| Compound | Space group | Theory | ΔHf [eV/atom] |
|---|---|---|---|
| Ca1 O5 Si1 Sn1 | C2/c | hybrid DFT (HSE06) | -2.59 |